{"formula": "volume diffusion of Co in BCC Nb", "xc": "RPBE", "remark": "the same calculation in r2SCAN missed its lab check", "excess energy of Co on a substitutional site over the most favorable Co configuration there [eV]": 0.00, "interstitial or interstitialcy Co defect energy, with the most stable Co state there as zero [eV]": 2.03}